Computed values

With r2SCAN, we obtain for substitutional P on the Al site at the Σ5 (310)[001] symmetric tilt grain boundary in L1₂-ordered Al3Sc (substituting for Al 1.8 Å from the boundary plane, one solute atom per 1.06 nm²) (remark: not checked against measurements) an E_seg relative to a substitutional site in bulk Al3Sc (negative if bound) of -0.93 eV.